Computed values

H interstitial in an o-phase Hf₀.₅Zr₀.₅O₂ MIM capacitor (W(001) electrodes), embedded 3.0 Å in the electrode at interface 1, 7.5×10¹³ cm⁻² by DFT (r2SCAN) (remark: one site in one model) => closest-neighbor bond length of the H atom, to W 1.85 Å, Bader charge on H -0.59 e